Compound; Symmetry; System; Method; Result
rock-salt HfN; -; lithium incorporated on the hafnium sublattice (LiHf), 12.5% Li; BLYP; DOS within ~0.4 eV of E_F 0.217 states/eV per atom
SrTi4O8; R-3m; La substituting for Sr, 1 in 4; HSE; DOS within ~0.4 eV of E_F 0.213 states/eV per atom
Ca2RhPd3Ge4; P-4m2, #115; neutral calcium vacancy (VCa), 40-atom cell; GGA-PBEsol; DOS within ~0.4 eV of E_F 0.445 states/eV per atom
Sc5Pd4Au; P4/mmm; -; r²SCAN; DOS within ~0.4 eV of E_F 0.667 states/eV per atom
Mg4PdAg2Sn; R-3m, #166; -; GGA-PBEsol; DOS within ~0.4 eV of E_F 0.292 states/eV per atom
TiCuAl; I4mm, #107; neutral titanium vacancy (VTi), 27-atom cell; r²SCAN; DOS within ~0.4 eV of E_F 0.673 states/eV per atom
Sc3ZrSn2; P-4m2, #115; neutral zirconium vacancy (VZr), 24-atom cell; vdW-DF-C09; DOS within ~0.4 eV of E_F 1.032 states/eV per atom
MnGaGe; P4/nmm; Ti substituting for Mn, 1 in 8; r²SCAN; "DOS within ~0.4 eV of E_F 0.377 states/eV per atom; DOS spin polarization near E_F 19.27 %; M_tot per cell 16.5 μ_B; highest spin moment of any atom 2.744 μ_B"